First-principles data

the β-gallia-type Ga2O3(100)–Ca(111) interface was studied in r2SCAN+rVV10, where its interfacial distance equals 1.07 Å.

the BaO-terminated BaZrO3(001)–Ag(001) interface was studied in r2SCAN+rVV10, where its interfacial distance equals 2.70 Å.